Simulation summary

DFT-r2SCAN gives vacancy-ordered double perovskite rubidium hexachlorostannate [No. 225] (+3% uniaxial strain along [110]) an energy relative to the unstrained structure of 1.441 meV per atom and a uniaxial normal stress (compression negative) of 0.490 GPa.
PBEsol+D3(BJ) gives MgZnO2 [P-6m2] (+1.6% uniaxial strain along [0001], other dimensions held) an energy relative to the unstrained structure of 2.023 meV per atom and a uniaxial normal stress (compression negative) of 3.616 GPa.
PET-OMat-S (machine-learned potential) predicts that a freestanding sheet of ordered Sb2Se2.5S0.5 (+0.8% uniaxial strain in its plane, at right angles to a shortest lattice vector) has an energy relative to the unstrained structure of 0.110 meV per atom and a 2D uniaxial stress σ (positive in tension) of 0.118 N/m.
MACE-MPA-0+D3(BJ) (machine-learned potential) gives cadmium metastannate [No. 155] (+3% biaxial strain in the (11-20) plane) an energy relative to the unstrained structure of 12.96 meV per atom and a mean in-plane stress (negative in compression) of 5.117 GPa.
DFT-PBEsol gives the ruthenium silicide Ru5Si3 [No. 55] (+1.6% biaxial strain in the (001) plane, other dimensions held) an energy relative to the unstrained structure of 10.92 meV per atom and a mean in-plane stress (negative in compression) of 8.436 GPa.
spline MEAM (force field) predicts that Ti [P6/mmm] (+0.5% uniaxial strain along [11-20]) has an energy relative to the unstrained structure of 0.165 meV per atom and a uniaxial normal stress (compression negative) of 0.621 GPa.
CHGNet 0.3.0 (machine-learned potential) predicts that the indium gallium aluminum phosphide In2GaAlP4 [No. 8] (-2% biaxial strain in the (001) plane) has an energy relative to the unstrained structure of 2.588 meV per atom and a mean in-plane stress (negative in compression) of -0.722 GPa.
SevenNet-0 (machine-learned potential) predicts that the cadmium iron selenide CdFeSe2 [No. 8] (+4.5% shear strain between [001] and [010]) (remark: doubtful) has an energy relative to the unstrained structure of 1.818 meV per atom and a shear stress σs of 0.550 GPa.
DFT-PBEsol gives Al2NP [No. 156] (+1% biaxial strain in the (0001) plane, other dimensions held) an energy relative to the unstrained structure of 2.360 meV per atom and a mean in-plane stress (negative in compression) of 2.558 GPa.
Stillinger-Weber (force field) gives ordered Cd0.75Zn0.25S [No. 6] (+1% biaxial strain in the (001) plane) an energy relative to the unstrained structure of 2.034 meV per atom and a mean in-plane stress (negative in compression) of 1.366 GPa.
rev-vdW-DF2 predicts that HfSSe [No. 156] (-0.75% uniaxial strain along [1-100]) has an energy relative to the unstrained structure of 0.534 meV per atom and a uniaxial normal stress (compression negative) of -0.991 GPa.
PET-OMAD-S (machine-learned potential) gives TaNbMo4P6 [Cm] (-3% biaxial strain in the (100) plane) an energy relative to the unstrained structure of 30.46 meV per atom and a mean in-plane stress (negative in compression) of -10.67 GPa.